Simulation summary

monoclinic La2SbH3 (space group C2/m) was studied in HSEsol, where its volume equals 18.1 Å³/atom. Within optB86b-vdW, triclinic Ga8P8TeSe31 (space group P1) is found to have a volume of 27.7 Å³/atom.